formula, space group, functional, DFT+U band gap with Hubbard U values from ACBN0 [eV]
InVO2F4, P-1, PBEsol with ACBN0's U's, 2.97